First-principles data

triclinic Ba1 O14 P4 V2 (P-1) by r2SCAN+U -> energy of formation -2.7 eV per atom
tetragonal Ge1 Mg1 Np1 (P4/nmm) by PBE -> energy of formation -0.1 eV per atom
orthorhombic As6 Cs3 Fe4 Mn2 (Immm) by PBE -> energy of formation -0.3 eV per atom
orthorhombic Cr1 F4 Ni1 (Cmmm) by r2SCAN+U -> energy of formation -2.5 eV per atom
CrN (Imm2) by r²SCAN -> energy of formation -0.6 eV per atom [observed: CrN (Fm-3m): formation enthalpy = -123.1 kJ/mol (298 K)]
tetragonal Be4 Fe1 Ni1 (P4/mmm), nonmagnetic calculation by r²SCAN -> energy of formation -0.1 eV per atom
Mo2O5 (Cmmm) by PBEsol -> energy of formation -2.0 eV per atom
orthorhombic Mg2 O4 Pd1 (Imma) by PBE -> energy of formation -1.7 eV per atom
tetragonal Ba1 Bi1 F1 Ir1 (P4/nmm) by r²SCAN -> energy of formation -1.7 eV per atom
NaLi2AlH6 (C2/c) by r²SCAN -> energy of formation -0.3 eV per atom
Nb3Au (Pm-3n) by PBE -> energy of formation -0.1 eV per atom
KNaNi2O4 (Pmm2) by r2SCAN+U -> energy of formation -1.1 eV per atom